Simulation summary

According to PBEsol, polar orthorhombic (Pca21) ZrO2 with Ti on 12.5% of the cation sites (clamped to the polar phase's (001) plane at 0% biaxial strain, in its own lowest orientation, one quasi-random Zr28Ti4O64 cell) (remark: not checked against measurements) has an energy difference from the polar Pca2_1 film, E − E_film(Pca2_1) of 0.0 meV per formula unit.